First-principles data

Task: estimate the scalar-relativistic r2SCAN result for an isolated pair of neutral H and He atoms (lowest electronic state found, the interaction energy over the bare nuclei's repulsion) (remark: not checked against measurements).
Answer: screening function of the repulsive pair potential at 0.25 Å 0.340, screening function of the repulsive pair potential at 0.3 Å 0.280, screening function of the repulsive pair potential at 0.35 Å 0.235, screening function of the repulsive pair potential at 0.4 Å 0.201, screening function of the repulsive pair potential at 0.45 Å 0.176 and screening function of the repulsive pair potential at 0.5 Å 0.156